Simulation summary

## a-SiO₂ with a surface OH coverage of 4.1 per nm², reaction O-[C4H12NSi]* + MoO2Cl2 → O-MoOCl2(O[C4H12NSi])* at a full inhibitor layer of bis(dimethylamino)dimethylsilane (bound by SiMe2(NMe2)2 + H* → SiC4H12N* + C2H7N; 2.1 per nm²), 1.45 nm² cell
r2SCAN+rVV10 results
remark: one patch of a glass that a learned potential made; the slab has a lower form
Bader net atomic charge of the reacting Si at the saddle point: 3.06 e
Bader net atomic charge of the reacting Mo at the saddle point: 2.56 e

## non-crystalline Si₃N₄ with 4.3 surface NH₂ and 4.3 surface NH per square nanometer, reaction phenol → OPh* + H* (by O-H scission, opening one of the surface's Si-N bonds), 1.16 nm² cell
r2SCAN+rVV10 results
remark: one patch of a glass that a learned potential made; the slab has a lower form
Bader net atomic charge of the reacting Si at the saddle point: 3.16 e
Bader net atomic charge of the reacting N at the saddle point: -1.67 e
Bader net atomic charge of the reacting O at the saddle point: -1.29 e
Bader net atomic charge of the reacting H at the saddle point: 0.43 e